First-principles data

formula & symmetry & system & theory & theoretical VBM–CBM gap [eV] \\
\hline
In2Ga2AsPSb2 & P2 & 1 + 1 superlattice & DFT-HSE06 & 0.36 \\
Ba$_{2}$BiOSbSr$_{2}$ & #8 & 2 + 2 superlattice & HLE17 & 1.36 \\
CHf$_{2}$Zr$_{2}$ & #123 & 1 + 1 superlattice & DFT-HSE06 & 0.00 \\
Mg$_{2}$P$_{2}$Sr & #139 & - & r2SCAN+D3(BJ) & 1.03 \\